Ba2TaN3 [C2/c]
functional: an optimally tuned hybrid (PBE-based, with a spin-orbit correction)
calculated energy difference ΔE_g between the smallest direct and fundamental band gaps using the optimally tuned (OT) hybrid: 0.01 eV